Formula & Symmetry & Case & Functional & Remark & Result \\
\hline
α-SnO & P4/nmm & Re on Sn's site, in the growth that favours it most, with chemical potentials relative to the elements of 0 eV for Re and 0 eV for Sn & r2SCAN+rVV10 with HSE06 band edges & an unsure finite-size correction; the defect may not keep this charge in a larger cell; not checked against measurements & ΔEf(q = +2) with the Fermi energy at the VBM 4.05 eV \\
boron carbide & Cm & interstitial As (As_{i}), Δμi = 0 for all elements, relative to the elemental phases & DFT-HSE06 & a lower state may be missing; the guest may have taken a host atom's site; not checked against measurements & ΔEf(q = +3) with the Fermi energy at the VBM 6.06 eV; ΔEf(q = +1) with the Fermi energy at the VBM 6.54 eV \\
C-type dysprosium oxide & - & substitutional La on the Dy site (La_{Dy}), Wyckoff site 8a, coordination number 6 with O ligands, mean distance 2.28 Å, optimal growth conditions for this dopant, elemental-referenced chemical potentials -7.53 eV (La) and -7.83 eV (Dy) & r2SCAN with HSE06 band edges & the guest's 4f shell is frozen; not checked against measurements & ΔEf(q = 0) with the Fermi energy at the VBM 0.34 eV; ΔEf(q = -1) with the Fermi energy at the VBM 5.66 eV; formation energy with the Fermi level at midgap 0.34 eV \\
ZrO2 & P42/nmc & interstitial Mn, in the growth that favours it most, with chemical potentials relative to the elements of 0 eV for Mn & r2SCAN with HSE06 band edges & a lower state may be missing; not checked against measurements & ΔEf(q = +3) with the Fermi energy at the VBM -7.59 eV; ΔEf(q = +2) with the Fermi energy at the VBM -4.33 eV; ΔEf(q = +1) with the Fermi energy at the VBM -0.44 eV; ΔEf(q = 0) with the Fermi energy at the VBM 3.77 eV; ΔEf(q = -1) with the Fermi energy at the VBM 9.37 eV \\
ordered Sc0.125Al0.875N & Cm & interstitial As (As_{i}), ordered compound, μi set to the pure elements & DFT-HSE06 & a lower state may be missing; the guest may have taken a host atom's site; not checked against measurements & ΔEf(q = -3) with the Fermi energy at the VBM 20.03 eV \\
diamond-cubic germanium & Fd-3m & Ca substitutional (Ca_{Ge}), under the most favourable growth conditions for the dopant, Δμ_Ca = -1.65 eV and Δμ_Ge = 0 eV relative to the elemental phases & r2SCAN with HSE06 band edges & an unsure finite-size correction; not converged with the cell's size; not checked against measurements & ΔEf(q = 0) with the Fermi energy at the VBM 3.55 eV; ΔEf(q = -1) with the Fermi energy at the VBM 3.81 eV; ΔEf(q = -2) with the Fermi energy at the VBM 4.00 eV; formation energy with the Fermi level at midgap 3.24 eV \\
YAG (YAG) & - & interstitial Cl (Cl_{i}), optimal growth conditions for doping, Cl at -1.2 eV on a chemical-potential scale where the pure element is 0 & r2SCAN with HSE06 band edges & a lower state may be missing; the guest may have taken a host atom's site; not checked against measurements & ΔEf(q = -1) with the Fermi energy at the VBM 9.70 eV; formation energy with the Fermi level at midgap 6.57 eV \\
alpha-quartz SiO2 & P3221 & Ga on Si's site, in the growth that favours it most, with chemical potentials relative to the elements of -3.57 eV for Ga and -6.86 eV for Si & r2SCAN with HSE06 band edges & not converged with the cell's size; not checked against measurements & ΔEf(q = -1) with the Fermi energy at the VBM 4.59 eV; formation energy with the Fermi level at midgap 0.69 eV \\
ordered Ga0.125Al0.875N & Cm & interstitial Ta (Ta_{i}), ordered compound, μi set to the pure elements & DFT-HSE06 & a lower state may be missing; an unsure finite-size correction; a hybrid suits this metal reservoir poorly; not checked against measurements & ΔEf(q = +5) with the Fermi energy at the VBM -1.59 eV \\
tetragonal BaTiO3 & P4mm & interstitial Cu, in the growth that favours it most, with chemical potentials relative to the elements of 0 eV for Cu & r2SCAN with HSE06 band edges & the perfect host is probably unstable at 0 K; a lower state may be missing; not checked against measurements & ΔEf(q = +3) with the Fermi energy at the VBM -2.62 eV; ΔEf(q = +2) with the Fermi energy at the VBM -1.36 eV; ΔEf(q = +1) with the Fermi energy at the VBM 1.26 eV; formation energy with the Fermi level at midgap 1.95 eV \\
calcium fluoride & Fm-3m & substitutional Mg on the Ca site (Mg_{Ca}), under the most favourable growth conditions for the dopant, Δμ_Mg = 0 eV and Δμ_Ca = -1.2 eV relative to the elemental phases & r2SCAN with HSE06 band edges & not checked against measurements & ΔEf(q = 0) with the Fermi energy at the VBM 0.93 eV; ΔEf(q = -1) with the Fermi energy at the VBM 10.67 eV; ΔEf(q = -2) with the Fermi energy at the VBM 19.39 eV; formation energy with the Fermi level at midgap 0.93 eV \\
normal spinel magnesium aluminate & - & substitutional In on the Mg site (In_{Mg}), under the most favourable growth conditions for the dopant, Δμ_In = 0 eV and Δμ_Mg = -3.15 eV relative to the elemental phases & r2SCAN with HSE06 band edges & not checked against measurements & ΔEf(q = +1) with the Fermi energy at the VBM -3.27 eV; ΔEf(q = 0) with the Fermi energy at the VBM 2.61 eV; ΔEf(q = -1) with the Fermi energy at the VBM 9.14 eV; formation energy with the Fermi level at midgap 0.33 eV \\
In4AsP3 & P-43m & interstitial Ta, an ordered alloy, in the growth that favours it most, with chemical potentials relative to the elements of -1.38 eV for Ta & r2SCAN+rVV10 with HSE06 band edges & a lower state may be missing; not checked against measurements & ΔEf(q = +2) with the Fermi energy at the VBM 3.56 eV; ΔEf(q = +1) with the Fermi energy at the VBM 4.56 eV; formation energy with the Fermi level at midgap 4.70 eV \\
trigonal yttrium oxyfluoride & - & substitutional C on the O site (C_{O}), Δμi = 0 for all elements, relative to the elemental phases & DFT-HSE06 & not checked against measurements & ΔEf(q = -2) with the Fermi energy at the VBM 17.59 eV \\
h-boron nitride & P6_3/mmc & substitutional Al on the B site (Al_{B}), under the most favourable growth conditions for the dopant, Δμ_Al = -0.54 eV and Δμ_B = 0 eV relative to the elemental phases & r2SCAN+rVV10 with HSE06 band edges & not converged with the cell's size; not checked against measurements & ΔEf(q = 0) with the Fermi energy at the VBM 2.94 eV; ΔEf(q = -1) with the Fermi energy at the VBM 8.02 eV; ΔEf(q = -2) with the Fermi energy at the VBM 13.08 eV; formation energy with the Fermi level at midgap 2.94 eV \\
α-quartz germanium dioxide & P3_121 & substitutional As on the O site (As_{O}), under the most favourable growth conditions for the dopant, Δμ_As = -0.07 eV and Δμ_O = -2.62 eV relative to the elemental phases & r2SCAN with HSE06 band edges & an unsure finite-size correction; not checked against measurements & ΔEf(q = +5) with the Fermi energy at the VBM -7.70 eV; ΔEf(q = +4) with the Fermi energy at the VBM -6.41 eV; ΔEf(q = +3) with the Fermi energy at the VBM -5.25 eV \\
B-tantalum pentoxide & C2/c & substitutional H on the O site (H_{O}), at the 8f Wyckoff position with 2 Ta nearest neighbors averaging 1.92 Å, under the most favorable growth conditions for the defect, Δμ_H = -0.71 eV and Δμ_O = -4.29 eV with respect to the pure elements & r2SCAN with HSE06 band edges + a polaron self-interaction correction & not checked against measurements & ΔEf(q = 0) with the Fermi energy at the VBM 1.58 eV \\
diamond cubic silicon & - & interstitial O (O_{i}), optimal growth conditions for doping, O at -4.53 eV on a chemical-potential scale where the pure element is 0 & r2SCAN with HSE06 band edges & a lower state may be missing; not checked against measurements & ΔEf(q = 0) with the Fermi energy at the VBM 1.89 eV; formation energy with the Fermi level at midgap 1.89 eV \\
zinc-blende indium antimonide & F-43m & interstitial Zn (Zn_{i}), optimal growth conditions for doping, Zn at 0 eV on a chemical-potential scale where the pure element is 0 & r2SCAN+rVV10 with HSE06 band edges + a hydrogenic model with r2SCAN's band mass & an unsure finite-size correction; a lower state may be missing; not checked against measurements & ΔEf(q = +1) with the Fermi energy at the VBM 1.23 eV; ΔEf(q = 0) with the Fermi energy at the VBM 1.58 eV \\
α-silicon nitride & - & interstitial Ti (Ti_{i}), optimal growth conditions for doping, Ti at -1.67 eV on a chemical-potential scale where the pure element is 0 & r2SCAN with HSE06 band edges & a lower state may be missing; not checked against measurements & ΔEf(q = +2) with the Fermi energy at the VBM -2.38 eV; ΔEf(q = +1) with the Fermi energy at the VBM 1.29 eV; ΔEf(q = 0) with the Fermi energy at the VBM 5.87 eV; ΔEf(q = -1) with the Fermi energy at the VBM 11.39 eV; ΔEf(q = -3) with the Fermi energy at the VBM 21.77 eV; formation energy with the Fermi level at midgap 3.75 eV \\
PZT 50/50 & R3m & interstitial P (P_{i}), optimal growth conditions for doping, P at -3.52 eV on a chemical-potential scale where the pure element is 0 & r2SCAN with HSE06 band edges & a lower state may be missing; not checked against measurements & ΔEf(q = +4) with the Fermi energy at the VBM -2.94 eV; ΔEf(q = +3) with the Fermi energy at the VBM -1.33 eV; ΔEf(q = +2) with the Fermi energy at the VBM 2.08 eV; ΔEf(q = +1) with the Fermi energy at the VBM 4.75 eV; ΔEf(q = 0) with the Fermi energy at the VBM 7.83 eV; ΔEf(q = -1) with the Fermi energy at the VBM 10.08 eV \\
ordered Hf0.5Zr0.5O2 & P-1 & substitutional Cu on the Zr site (Cu_{Zr}), ordered compound, μi set to the pure elements & DFT-HSE06 & a hybrid suits this metal reservoir poorly; not checked against measurements & ΔEf(q = -2) with the Fermi energy at the VBM 14.88 eV; ΔEf(q = -3) with the Fermi energy at the VBM 19.18 eV \\
indium gallium zinc oxide & R3m & substitutional Be on the Zn site (Be_{Zn}), under the most favourable growth conditions for the dopant, Δμ_Be = -4.85 eV and Δμ_Zn = -2.18 eV relative to the elemental phases & r2SCAN with HSE06 band edges & an unsure finite-size correction; not checked against measurements & ΔEf(q = +3) with the Fermi energy at the VBM -0.08 eV \\
4H-SiC & P63mc & interstitial Fe, with the pure elements as reservoirs & DFT-HSE06 & a lower state may be missing; a hybrid suits this metal reservoir poorly; not checked against measurements & ΔEf(q = -2) with the Fermi energy at the VBM 10.96 eV \\